Simulation summary

Task: estimate the PBEsol on r2SCAN geometries result for the O primary knock-on atom (PKA) in InGaZnO4 (indium gallium zinc oxide) (layered, Ga/Zn-ordered structure, axes b < a < c, bonded to 2 Ga and 2 Zn, 182-atom cell at 0 K, kicked about 3° off the line of one of its bonds, towards that neighbour, 3° from pointing at a bonded neighbour, 82° from the c axis, on a line that passes 0.1 Å from the Ga atom 1.9 Å ahead, one trajectory after a recoil of 35.7 eV) (remark: not checked against measurements).
Answer: total formation energy of the relaxed residual defects 5.44 eV

Task: estimate the binary-encounter-Bethe (BEB) theory on G0W0 levels//ωB97X-D3(BJ) result for gaseous Mg(OH) (name: hydroxomagnesium) (remark: this method missed its lab check).
Answer: maximum total electron-impact ionization cross section 5.54 Å²

Q: What does HSE06 on r2SCAN+rVV10 geometries give for polar orthorhombic (Pca21) HfO2 with Sc on 12.5% of the cation sites and compensating vacancies on 3.12% of the O sites ((001) film at 0% biaxial strain, one quasi-random Hf28Sc4O62 cell, lowest unconstrained path found for polarization reversal in 32 formula units) (remark: not checked against measurements; the path passes a structure below both polar states)?
A: The polarization switching barrier is 18.8 meV per formula unit.

Q: What does DFT-HSE06 give for silicon-site gallium paired with silicon-site arsenic in alpha-quartz silicon dioxide in No. 154 (charge -1, spin 1/2, about C1 symmetry, nucleus: O with 1 Si at 1.62 Å and 1 As at 1.84 Å, 1.84 Å from the atom with the most spin) (remark: this charge is never the stable one)?
A: The p-orbital spin population in the atom's PAW sphere is 0.195 electrons.

Q: What does LAK on r2SCAN+rVV10 geometries give for HfS2 (P-3m1) with Cl on 2.08% of the S sites (6.2×10²⁰ cm⁻³) (bulk layered crystal, periodic array of neutral dopants, at the undoped r2SCAN+rVV10 lattice, no spin-orbit coupling) (remark: not checked against measurements)?
A: The scattering potential of the dopant for conduction electrons (product of cell volume and r.m.s. matrix element, wave vector change 1.00 Å⁻¹, 0.00 eV from the band edge) is 26 eV Å³.

Task: estimate the TASK on r2SCAN geometries result for Se-doped In2O3 (Ia-3, 9.5×10²⁰ cm⁻³, 3.12% of In sites substituted) (periodic array of neutral dopants, site beside 6 O, at the undoped r2SCAN lattice, site symmetry 1, no spin-orbit coupling) (remark: not checked against measurements; another form is close in energy, and other methods may prefer it).
Answer: theoretical mean position of the lowest impurity band within the gap above E_VBM 0.09 eV, theoretical minimum energy of the lowest impurity band in the band gap, measured from the valence band maximum 0.07 eV, theoretical upper band edge of the lowest dopant band within the bandgap, referenced to the VBM 0.10 eV, fractional occupation of the lowest impurity band within the gap 100 %, share on Se of the lowest impurity band in the gap 0.0 % and percentage of the lowest in-gap impurity band on the neighbors of Se 23 %

Task: estimate the r2SCAN molecular dynamics result for the recoil ejection of AlCl from the surface of clean Al(111) surface after addition of 7.3 Cl/nm² (kick along the outward normal to the group fragment of 1 Al and 1 Cl as a whole with ligands that it shared with its neighbours, which has 8 Al-Al and 1 Cl-Al bonds to the surface and whose Al lies 5.72 Å below the highest atom, 0.83 nm² cell at 0 K, one trajectory after a recoil of 3.503 eV).
Answer: force pulling the fragment of 1 Al and 1 Cl back (at 171.07 fs) 0.43 eV/Å, force pulling the fragment of 1 Al and 1 Cl back (at 221.72 fs) 0.22 eV/Å, force pulling the fragment of 1 Al and 1 Cl back (at 284.05 fs) 0.02 eV/Å and force pulling the fragment of 1 Al and 1 Cl back (at 346.38 fs) 0.05 eV/Å

Task: estimate the ωB97M-V without VV10//ωB97X-D3(BJ) result for gaseous SeMe(OSiMe3) (name: methyl(trimethylsiloxo)selenium) (remark: not checked against measurements).
Answer: mean static electronic polarisability 15.9 Å³

Task: estimate the LAK on r2SCAN geometries result for an O atom (bonded to 3 Ga and 1 Zn; to 2 Ga and 1 Zn without the defect; 2.54 Å from the defect) at an O vacancy with one H 2.8 Å away (charge -1; as H on metal; the missing O was bonded to 2 Ga and 1 Zn; the metals nearest to the vacant site are Ga at 1.5 Å, Zn at 1.9 Å, Ga at 2.1 Å, Zn at 3.3 Å and Ga at 3.4 Å) in Ga-Zn-O in the amorphous phase (Ga:Zn at. ratio 1:1) (remark: such values missed their lab check; a learned potential made the glass; metals trap two of the electrons; the sign means little, as η is near 1).
Answer: nuclear quadrupole coupling constant C_Q of ¹⁷O 3.47 MHz

Task: estimate the result of a mean-field microkinetic model on r2SCAN+rVV10//rev-vdW-DF2 (worse than guessing on published processes) for TaN thermal ALD with an AB sequence of TaCl5 and (CH3)3CNH2 on N-terminated ε-TaN(10-11) (doses: 10 Pa for 2 s then 100 Pa for 10 s, with 5 s purges) (remark: this model missed its lab check; the model lacks some of a nitride's states, so a lack of growth may be false; no growth of TaN; that may be false, as this functional puts deposition too far uphill).
Answer: net N loading per cycle at T = 400 °C 0.00 atoms/nm² and net Ta loading per cycle at T = 400 °C 0.00 atoms/nm²

Q: What does HISS give for hafnium-site iron in HfZrO4 (hafnium zirconate) in No. 7 (net spin 5 μB at charge -1 and 4 μB at charge -2) (remark: such values missed their lab check)?
A: The relaxation energy in charge state -1, from the equilibrium geometry of charge state -2 is 1.09 eV, the HR factor, q = -1, starting at the q = -2 geometry is 19, the effective phonon frequency ħΩ for charge state -1 in the -1/-2 configuration coordinate diagram is 50 meV, the relaxation energy in charge state -2, from the equilibrium geometry of charge state -1 is 1.09 eV, the HR factor, q = -2, starting at the q = -1 geometry is 21 and the effective phonon frequency ħΩ for charge state -2 in the -1/-2 configuration coordinate diagram is 47 meV.

Task: estimate the HSE06 at r2SCAN's lattice result for interstitial nitrogen paired with gallium-site boron in wurtzite gallium(III) nitride in No. 186 (charge +2, Cs symmetry, local vibrational mode: the highest of 11, shared by the defect's B and N).
Answer: harmonic wavenumber ν̃ 1375 cm⁻¹

Task: estimate the DFT-HSE06 result for Lu on Hf's site next to Y on Hf's site in monoclinic HfO2 in P21/c (charge -1, spin 1/2, about C1 symmetry, nucleus: O with 1 Hf at 2.10 Å, 1 Lu at 2.24 Å and 1 Y at 2.34 Å, with the most spin) (remark: this charge is never the stable one).
Answer: p-orbital spin population in the atom's PAW sphere 0.658 electrons

Q: What does DFT-HSE06 give for an interstitial ruthenium atom in Ga3AlP4 in No. 215 (an ordered alloy) (remark: a lower state may be missing; less sure for a partly filled d or f shell; this method missed its lab check)?
A: The (+1/+2) double donor level above the valence band is 0.58 eV, the (+1/+2) double donor level below the conduction band is 1.71 eV, the (0/+1) donor level above the valence band is 1.07 eV and the (0/+1) donor level below the conduction band is 1.21 eV.

Q: What does B3LYP-D4/C-PCM with 12 explicit outer waters give for [Mn(SO4)(H2O)5]⁺(aq) (octahedral, quintet, ligand bound by 1 sulfuryl O; ligand, in any protonation state: sulfate)?
A: The average Mn–O(sulphuryl) bond distance is 1.894 Å, the average Mn–O distance to the coordinated water molecules is 2.071 Å, the no. of H-bonds donated to outer H₂O is 7 and the hydrogen-bond number N_HB (donor: outer waters, acceptor: solute) is 4.

Task: estimate the r2SCAN+rVV10//rev-vdW-DF2 result for SiHI2 adsorbed on Si-terminated PtSi(011) (axes b < a < c) precovered with 4.4 PF3 per nm² (1.58 nm² cell) (remark: the same calculation in rev-vdW-DF2 missed its lab check on clean surfaces; the layer rearranges into a lower form than its reference; an adsorbed state may be short-lived; the search may have missed a lower arrangement of the layer).
Answer: formation energy referenced to gas-phase HI, SiH4 and H2 -2.36 eV and change in adsorption energy relative to the clean surface (positive = weaker binding) 0.50 eV

Task: estimate the harmonic transition-state theory on rev-vdW-DF2 result for the elementary step N2H4(ad) → NH2NH(ad) + H(ad) on acac-modified Ir(211) (ligand density 1.6 nm⁻²) (1.82 nm² cell, acac: acetylacetonate) (remark: this method missed its lab check on clean surfaces' barriers; the layer has a lower arrangement that the search missed; the layer rearranges into a lower form than its reference; the search may have missed a lower arrangement of the layer; any barrier to entering the layer is left out).
Answer: log10 of the reactive sticking probability at 300 °C, assuming no blocking by the layer 0.0

Q: What does G0W0@ωB97X-D3(BJ)//ωB97X-D3(BJ) give for gaseous Si(CH2SiMe3)Cl3 (name: trichloro(trimethylsilylmethyl)silane)?
A: The vertical ionization energy from occupied level 7 (counted from the HOMO, degenerate levels as one) is 13.7 eV, the vertical ionization energy from occupied level 8 (counted from the HOMO, degenerate levels as one) is 14.2 eV, the vertical ionization energy from occupied level 9 (counted from the HOMO, degenerate levels as one) is 14.4 eV, the vertical ionization energy from occupied level 10 (counted from the HOMO, degenerate levels as one) is 14.6 eV, the vertical ionization energy from occupied level 11 (counted from the HOMO, degenerate levels as one) is 14.9 eV and the vertical ionization energy from occupied level 12 (counted from the HOMO, degenerate levels as one) is 15.3 eV.

Task: estimate the G0W0@ωB97X-D3(BJ)//ωB97X-D3(BJ) result for gaseous Mo(C2Me2)(CO)4 (name: (2-butyne)tetracarbonylmolybdenum) (remark: not checked against measurements).
Answer: vertical ionization energy from occupied level 19 (counted from the HOMO, degenerate levels as one) 22.0 eV, vertical ionization energy from occupied level 20 (counted from the HOMO, degenerate levels as one) 23.8 eV, vertical ionization energy from occupied level 21 (counted from the HOMO, degenerate levels as one) 25.2 eV, vertical ionization energy from occupied level 22 (counted from the HOMO, degenerate levels as one) 34.0 eV and vertical ionization energy from occupied level 23 (counted from the HOMO, degenerate levels as one) 34.7 eV

Task: estimate the DFT-PBEsol result for an interstitial chlorine atom in Si2N2O (disilicon dinitride oxide) in No. 36 (in the lowest form on its migration path) (remark: not checked against measurements).
Answer: relaxation volume in charge state +1 with the Fermi level at the valence band maximum 5.2 Å³ and defect relaxation volume in charge state +1 at E_F = E_CBM 15.6 Å³

Task: estimate the ωB97X-D3(BJ) result for the gas-phase protolysis Ni(CH2CHCH2)Cp + PH3 → Ni(CH2CHCH2)(PH2) + CpH.
Answer: Ni–P internuclear separation for the new bond in the first-listed product 2.14 Å, BO_Mayer(Ni–P) of the new bond in product 1 1.01, Hirshfeld partial charge on the Ni atom of the first product 0.11 e, H-C bond length in the second product (bond formed by the reaction) 1.11 Å and Mayer bond order between the newly bonded H and C atoms in the second product 0.92

Task: estimate the PBEsol ΔSCF on r2SCAN+rVV10 geometries result for an Al atom (bonded to 3 Cl, and to N of the surface) of intact adsorbed AlCl3 on amorphous Si3N4 with 4.3 F and 4.3 NH per nm² (coverage 0.86 per nm²) (remark: its lab check passed, but had no case like this; one small patch, and a learned potential made the glass; the surface is metastable, as it has a lower form; its calibration, in a metal, may not carry over).
Answer: Al 2p3/2 core-level binding energy (CLBE, from the surface's pre-adsorption vacuum level, aligned to one measured peak) 79.36 eV

Q: What does rev-vdW-DF2 give for CCCC(C)O adsorbed on the Al/Cu-terminated (101) surface of θ-CuAl2?
A: The closest C(ads)–Al(surf) contact is 1.97 Å, the closest C(ads)–Cu(surf) contact is 2.06 Å, the closest O(ads)–Al(surf) contact is 1.79 Å, the longest C-C bond length in the adsorbate is 1.44 Å and the C–O bond length in the adsorbate is 1.34 Å.

Task: estimate the rev-vdW-DF2 result for an ordered monolayer of the phosphonic acid C2H7O3P (R-PO(OH)2 → RPO3H* + ½ H2, R = ethyl) on clean RuAl(110) (3.99 molecules per nm², 1 per cell) (remark: not checked against measurements; r2SCAN+rVV10's magnetism here may be an artefact).
Answer: grafting energy per molecule from the vapour onto the ungrafted surface (favourable when negative) -2.09 eV, energy change per unit area on reaction of the gas with the uncoated surface (negative if energy is released) -8.3 eV/nm² and work function of the bare surface 4.95 eV

Task: estimate the rev-vdW-DF2 result for atomic nitrogen on the (110) surface of molybdenum precovered with 2.3 ethylcyclopentadienyl groups per square nanometer (1.75 nm² cell).
Answer: adsorbate net charge from Bader charge analysis -1.23 e, work function change upon adsorption, ΔΦ 0.13 eV and highest adsorbate normal-mode frequency (harmonic approximation) 563 cm⁻¹

Q: What does a collision-limit estimate on ωB97M-V//PBE0-D3(BJ) give for the gas-phase reaction LaCp2(NHMe) → LaCp2 + NHMe (remark: not checked against measurements)?
A: The log₁₀ of the upper-bound high-pressure-limit rate coefficient in s⁻¹ at 200 °C is -21.5, the log₁₀ of the upper-bound high-pressure-limit rate coefficient in s⁻¹ at 300 °C is -14.3 and the log₁₀ of the upper-bound high-pressure-limit rate coefficient in s⁻¹ at 400 °C is -9.3.

Q: What does DFT-HSE06 give for an interstitial O2 molecule in amorphous In-Ga-Zn oxide (In:Ga:Zn = 2:1:1) (remark: a learned potential made the glass; not checked against measurements, and a related check on crystals missed)?
A: The site-to-site standard deviation of the 0/-1 thermodynamic transition level (sites beside voids) is 0.30 eV.

Task: estimate the HISS result for interstitial phosphorus in zinc-blende indium(III) phosphide (net spin 0 μB at charge +3 and 1 μB at charge +2) (remark: one charge is never the lowest (negative U); such values missed their lab check).
Answer: vertical emission energy for radiative electron capture at charge state +3 0.49 eV and vertical absorption energy for exciting a valence band electron to the defect at charge +3 1.24 eV

Q: What does PBEsol on HSE06 geometries give for F on O's site next to Zn on Al's site in alpha-Al2O3 in R-3c (charge -1, spin 1/2, about C1 symmetry, nucleus: Zn with 3 O at 1.93 to 2.24 Å and 1 F at 2.06 Å, part of the defect and with the most spin) (remark: this charge is never the stable one; the isotropic part lacks core polarization)?
A: The isotropic hyperfine coupling constant of ⁶⁷Zn is 455 MHz and the ⁶⁷Zn dipolar hyperfine coupling T (A∥ = a_iso + 2T) is 5.97 MHz.

Q: What does transition-state theory on RPBE//r2SCAN+rVV10 give for the reaction AsH2C(CH3)3(g) → AsHC(CH3)3* + H* (dissociative adsorption) at neighbouring atoms of two dimers in one row (bare Si and bare Si) on clean Si(001)-2×1 (2.36 nm² cell) (remark: r2SCAN+rVV10 missed its lab check on barriers; the path was followed in a higher electronic state)?
A: The log10 of the rate constant in s⁻¹ from the adsorbed state at 400 °C is 12.2.

Q: What does binary-encounter-Bethe (BEB) theory on G0W0 levels//ωB97X-D3(BJ) give for gaseous GeCp2 (name: bis(cyclopentadienyl)germanium) (remark: not checked against measurements)?
A: The total electron impact ionisation cross-section at 8 eV is 0.00516 Å², the total electron impact ionisation cross-section at 10 eV is 1.22 Å², the total electron impact ionisation cross-section at 12 eV is 3.18 Å², the total electron impact ionisation cross-section at 15 eV is 6.69 Å², the total electron impact ionisation cross-section at 20 eV is 12.9 Å² and the total electron impact ionisation cross-section at 30 eV is 21.7 Å².

Task: estimate the DFT-r2SCAN result for an O atom (of a hydroxyl; neighbours Ga at 1.89 Å (which has 4 O), Zn at 2.03 Å (4 O), Zn at 2.35 Å (3 O); H at 1.002 Å; 1.0 Å from the defect) at interstitial H (charge -1; as a hydroxyl; nearest metals Ga at 2.5 Å, Zn at 2.5 Å, Zn at 2.5 Å, Zn at 2.6 Å and Ga at 2.7 Å) in amorphous Ga-Zn oxide (Ga:Zn = 2:1) (remark: not checked against measurements; a learned potential made the glass; metals trap two of the electrons; includes a lasting rearrangement of the glass; without the cell's charged background, about 0.2 eV higher per unit of positive charge; with the core hole its sign may differ).
Answer: O 1s XPS binding energy shift (initial-state approximation) referenced to the mean of all O sites in the defect-free film 1.08 eV and initial-state ΔBE(O 1s) vs. the same atom without the defect 1.40 eV